Computed values

## MoReS4 (Pm), sheet, 2 layers
r2SCAN+rVV10 results
DOS within ~0.2 eV of E_F: 0.516 states/eV per atom

## ZrGa2-type TiAl2, (010) slab, 6.0 Å thick film
WC results
DOS within ~0.2 eV of E_F: 0.421 states/eV per atom

## HfW (Pm-3m), (110) slab, 14.0 Å thick film
r2SCAN results
DOS within ~0.2 eV of E_F: 1.368 states/eV per atom

## ordered WGe0.5Si1.5, (010) film, ~12 Å thick ({110} of the parent tetragonal lattice), outermost Ge replaced by Pt
PBE results
DOS within ~0.2 eV of E_F: 0.468 states/eV per atom

## ordered Hf0.2Ti0.8N (Immm), (001) slab, 7.6 Å thick film
PBE results
DOS within ~0.2 eV of E_F: 0.543 states/eV per atom

## hcp Y, (10-11) slab, 8.2 Å thick film
r2SCAN results
DOS within ~0.2 eV of E_F: 2.107 states/eV per atom

## hexagonal close-packed Ti, (0001) slab, 7.0 Å thick film
r2SCAN results
DOS within ~0.2 eV of E_F: 2.096 states/eV per atom

## BaAl4 (I4/mmm), (100) slab, 6.8 Å thick film
PBEsol results
DOS within ~0.2 eV of E_F: 0.639 states/eV per atom

## NbSeTe (P63mc), sheet, 1-layer
LDA results
DOS within ~0.2 eV of E_F: 1.044 states/eV per atom

## RhAl3 (P4/mmm), (110) slab, 10.1 Å thick film
PBEsol results
DOS within ~0.2 eV of E_F: 0.604 states/eV per atom

## Ca2N (R-3m), (11-20) slab, 8.9 Å thick film
r2SCAN results
DOS within ~0.2 eV of E_F: 0.292 states/eV per atom

## ordered In0.5Al0.5As (P-3m1), (10-10) slab, 13.3 Å thick film
r2SCAN+D4 results
DOS within ~0.2 eV of E_F: 0.397 states/eV per atom

## WPtNi (Imm2), (100) slab, 4.1 Å thick film
PBE results
DOS within ~0.2 eV of E_F: 1.047 states/eV per atom

## LaTe3 (Cmcm)
PBEsol+D3(BJ) results
DOS within ~0.2 eV of E_F: 0.257 states/eV per atom

## CoCuAl2 (Pmn21), (100) surface, 8.3 Å film
PBEsol results
DOS within ~0.2 eV of E_F: 0.376 states/eV per atom

## B33 ZrNi (Cmcm), (001) surface, 10.2 Å film
PW91 results
DOS within ~0.2 eV of E_F: 0.862 states/eV per atom

## tetragonal FeTe (P4/nmm), sheet, 2 layers
rev-vdW-DF2 results
DOS within ~0.2 eV of E_F: 0.641 states/eV per atom
spin polarization near the Fermi level: 7.22 %
maximum local spin moment: 1.969 μB

## ordered Zr0.5Ti0.5FeH (Amm2), (010) slab, 6.0 Å thick film
r2SCAN results
remark: doubtful
DOS within ~0.2 eV of E_F: 0.459 states/eV per atom
spin polarization near the Fermi level: -41.27 %
maximum local spin moment: 2.376 μB

## ordered Zr0.5Ti0.5Si (P21/m)
PBEsol results
DOS within ~0.2 eV of E_F: 0.307 states/eV per atom

## RhNi2Al3 (C2/m), (001) slab, 12.4 Å thick film
PBE results
DOS within ~0.2 eV of E_F: 0.524 states/eV per atom

## Ta2CuAl (Pmmm), (110) surface, 4.6 Å film
PBEsol results
DOS within ~0.2 eV of E_F: 1.161 states/eV per atom

## ordered Zr0.25Ti0.75N (P4/mmm), (110) slab, 10.8 Å thick film
PBE results
DOS within ~0.2 eV of E_F: 0.410 states/eV per atom

## ZrB2, (11-20) film, thickness ≈ 8 Å
WC results
DOS within ~0.2 eV of E_F: 0.424 states/eV per atom

## CaN2 (I4/mmm), (100) slab, 10.6 Å thick film
PBE results
DOS within ~0.2 eV of E_F: 0.453 states/eV per atom